Calculations on G-lanthanum disilicate (space group #14) with r2SCAN meta-GGA yield a bulk modulus (K) of 86.2 GPa.